low-density amorphous InGaZnO4 (5.53 g/cm³), O atom (bonded to 2 In and 1 Zn; 3.84 Å from the defect) at an O vacancy holding two H (charge +2; as one H on metal and a hydroxyl; the missing O was bonded to 2 In, 1 Ga and 1 Zn; nearest metals Ga at 1.7 Å, Zn at 2.0 Å, In at 2.6 Å, In at 2.9 Å and Ga at 3.1 Å) by r²SCAN (remark: not checked against measurements; a learned potential made the glass; without the cell's charged background, about 0.2 eV higher per unit of positive charge; with the core hole its sign may differ) => initial-state O 1s core-level shift (CLS) from the mean O binding energy in the defect-free film -0.03 eV, initial-state O 1s core-level binding energy shift relative to the same atom in the defect-free structure 0.28 eV
dried amorphous SiO2, with strained, exposed Si and 1.4 free OH per nm², Xe atom (in FXe; bonded to F, and to O of the surface) of reacted XeF2 (split into FXe (on O) and F (on Si)), coverage 0.69 per nm² by HSE06 ΔSCF on r²SCAN+rVV10 geometries (remark: its lab check passed, but had no case like this; one small patch, and a learned potential made the glass; the surface is metastable, as it has a lower form; other products may be lower; less sure, as electrons probably drifted into a level that the hole pulls down) => Xe 3d5/2 core ionization energy (relative to the vacuum level of the surface with no adsorbate, calibrated using one experimental peak) 678.61 eV